First-principles data

Si dangling bond with one Ge, one O and one Si neighbour near the interface of HfO₂/SiO₂ on (001)-oriented Si₀.₅Ge₀.₅ strained to Si, 0.4 Å into the Si0.5Ge0.5 from interface 4, the lower (001) face of Si0.5Ge0.5 against SiO2, total charge 0, reaction: Si-H + H2O → Si-OH + H2 / RPBE (remark: one path at one site in one model; not checked against measurements) / Ea (forward) 2.23 eV
a Si dangling bond (backed by two O and one Si) near the interface of SiO2 on Si(110), 1.4 Å into the amorphous SiO2 from interface 1, total charge 0, reaction: Si-H + NH3 → Si-NH2 + H2 / DFT (r2SCAN) (remark: one path at one site in one model; an end point may not be fully relaxed; more than one step, with one saddle converged; the path dips below its start; not checked against measurements) / Ea (forward) 0.84 eV
dangling bond on a Si atom back-bonded to two Si atoms and one O atom near the HfO₂/SiO₂/Si(001) interface (model 2), 0.5 Å into the Si from interface 1, the upper (001) face of Si against SiO2, total charge 0, reaction: Si• + HF → Si-F + H / LC-ωPBE (remark: one path at one site in one model; the released atom ends up bonded, not free; an end point may not be fully relaxed; the reactants have a lower arrangement; not checked against measurements) / Ea (forward) 1.28 eV / energy change of the reaction (products minus reactants) -2.15 eV
regular O atom near the interface of SiO2 on 4H-SiC(1-100), 1.2 Å into the amorphous SiO2 from interface 2, total charge +1, reaction: H in a bond of the channel → H on the interface's O / hybrid DFT (HSE06) (remark: one path at one site in one model; the bonds that change differ from those named; not checked against measurements) / Ea (forward) 0.84 eV / reverse barrier 1.99 eV / energy change of the reaction (products minus reactants) -1.15 eV
a C dangling bond (backed by three C) near the interface of SiO2 on diamond(111), 0.7 Å into the diamond from interface 1, total charge 0, reaction: C• + H2O → C-OH + H / DFT (r2SCAN) (remark: one path at one site in one model; an end point may not be fully relaxed; not checked against measurements) / Ea (forward) 3.23 eV / reverse barrier 0.65 eV / energy change of the reaction (products minus reactants) 2.58 eV
threefold-coordinated As atom (two Ga neighbors, one Al neighbor, one dangling bond) near the Al₂O₃/As-terminated GaAs(001) interface, 1.0 Å into the GaAs from interface 2, the lower As-terminated (001) face of GaAs against Al2O3, total charge 0, reaction: As-H → bare As + H on a nearby anion / RPBE (remark: one path at one site in one model; not checked against measurements) / Ea (forward) 1.62 eV / reverse barrier 0.39 eV / energy change of the reaction (products minus reactants) 1.22 eV
V_O defect in the interface region of a-La₂O₃ on a-SiO₂, 0.3 Å into the amorphous SiO2 from interface 1, total charge 0, reaction: the O vacancy + H2 → 2 H on its cations / HISS (remark: one path at one site in one model; may include a change elsewhere in the stack; not checked against measurements) / Ea (forward) 0.07 eV / reverse barrier 1.20 eV / energy change of the reaction (products minus reactants) -1.13 eV
oxygen vacancy (V_O) close to the interface between amorphous HfO₂ and amorphous SiO₂ (model 2), 0.6 Å into the amorphous SiO2 from interface 1, total charge 0, reaction: the O vacancy + H2 → 2 H on its cations / HISS (remark: one path at one site in one model; the bonds that change differ from those named; not checked against measurements) / Ea (forward) 2.33 eV / reverse barrier 2.80 eV / energy change of the reaction (products minus reactants) -0.47 eV